| Compound | Space group | System | Theory | Result |
|---|---|---|---|---|
| 2H-BaNiO3 | P63/mmc | Hf substituting for Ni, 1 in 6 | r2SCAN meta-GGA | lattice parameter a 5.712 Å; lattice parameter c 4.885 Å; average of the 6 shortest interatomic distances from the doping site 2.070 Å; relative variation of the volume per atom 4.498 % |
| TiCu2 | Fd-3m | - | HSE06 hybrid DFT | electronic DOS in a window of about ±0.4 eV centered on the Fermi energy 0.430 states/eV per atom; DOS spin polarization near EF -2.12 %; maximum site-projected spin moment 1.733 μB |
| hexagonal Zr2BiAs | P63/mmc | lead on the bismuth site, 1 in 8 | BEEF-vdW | electronic DOS in a window of about ±0.4 eV centered on the Fermi energy 0.451 states/eV per atom |
| monoclinic In5AlAs3Sb3 | Pm | lead on the indium site (site 4 of 5), 1 in 10 | r2SCAN meta-GGA | lattice parameter a 7.710 Å; cell parameter along the b axis 4.459 Å; lattice parameter c 10.92 Å; average of the 4 shortest interatomic distances from the doping site 2.855 Å; relative variation of the volume per atom 1.840 % |